wurtzite GaN co-doped with Mg (16.7% of cation sites) and Si (16.7% of cation sites), (0001) film, in-plane biaxial strain +2%, a single quasi-random Ga32Mg8Si8N48 configuration by r²SCAN+rVV10 (remark: this method missed its lab check) -> high-frequency dielectric constant perpendicular to the c axis 5.16, ε∞ parallel to c 5.21
dissociative electron ionisation of an isolated PtBr2(CO) molecule into PtBr(CO)⁺, atomic bromine and 2 outgoing electrons by ωB97M-V//ωB97X-D3(BJ) (remark: not checked against measurements) -> thermodynamic threshold energy at 0 K 11.60 eV
reaction TaO(OH)2(g) → TaO(OH)(g) + OH(g) by B2GP-PLYP-D3(BJ)//ωB97X-D3(BJ) (remark: not checked against measurements) -> 0 K bond dissociation energy 5.61 eV
the gas-phase dissociative ionization e⁻ + Ni(NH3) → Ni⁺ + NH3 + 2 e⁻ by PBE0-D3(BJ)//ωB97X-D3(BJ) (remark: not checked against measurements; a ground state's spin is unsure) -> thermodynamic threshold energy at 0 K 8.51 eV